## FeGaGe (Fddd), (010) surface, 6.4 Å film
HSE results
density of electronic states g(E) within roughly 0.2 eV on either side of the Fermi level: 0.257 states/eV per atom
spin polarization P close to the Fermi level: -7.54 %
maximum local spin moment: 2.847 Bohr magnetons

## LuCo2Ge2 (I4/mmm), (100) surface, 3.9 Å film
vdW-DF-cx results
density of electronic states g(E) within roughly 0.2 eV on either side of the Fermi level: 1.056 states/eV per atom

## PdPtScZr, (110)-oriented film, about 9 Å thick, with silver in place of the outermost palladium
GGA-PBEsol results
density of electronic states g(E) within roughly 0.2 eV on either side of the Fermi level: 0.937 states/eV per atom

## Al₃Mn₂Ni(110) (P4/mmm, tetragonal), thickness t = 7.8 Å
HSE results
density of electronic states g(E) within roughly 0.2 eV on either side of the Fermi level: 0.339 states/eV per atom
spin polarization P close to the Fermi level: -41.04 %
maximum local spin moment: 4.126 Bohr magnetons

## Ag₃Cu (P6₃/mmc, hexagonal)
LDA (VWN) results
density of electronic states g(E) within roughly 0.2 eV on either side of the Fermi level: 0.315 states/eV per atom

## GePd₃(010) (Pnma, orthorhombic), thickness t = 7.8 Å
HISS results
density of electronic states g(E) within roughly 0.2 eV on either side of the Fermi level: 0.305 states/eV per atom

## Sc₆Se₅Si(010) (C2/m, monoclinic), thickness t = 5.7 Å
GGA-PBEsol results
density of electronic states g(E) within roughly 0.2 eV on either side of the Fermi level: 0.439 states/eV per atom

## MoRh₄Zr₅(110) (P4/mmm, tetragonal), thickness t = 4.7 Å
HSE results
remark: doubtful
density of electronic states g(E) within roughly 0.2 eV on either side of the Fermi level: 0.677 states/eV per atom

## CdSn₃Te₄(110) (P4/mmm, tetragonal), thickness t = 6.2 Å
GGA-PBEsol results
remark: doubtful
density of electronic states g(E) within roughly 0.2 eV on either side of the Fermi level: 0.182 states/eV per atom

## HfIn₆Zr₅(001) (Immm, orthorhombic), thickness t = 19.8 Å
HSE results
density of electronic states g(E) within roughly 0.2 eV on either side of the Fermi level: 0.551 states/eV per atom

## Co₅Ir(010) (Cm, monoclinic), thickness t = 7.6 Å
vdW-DF-cx results
density of electronic states g(E) within roughly 0.2 eV on either side of the Fermi level: 1.221 states/eV per atom
spin polarization P close to the Fermi level: -41.45 %
maximum local spin moment: 1.912 Bohr magnetons

## CuHfPdSi₂ (I4̄m2, tetragonal)
HSE12s results
density of electronic states g(E) within roughly 0.2 eV on either side of the Fermi level: 0.203 states/eV per atom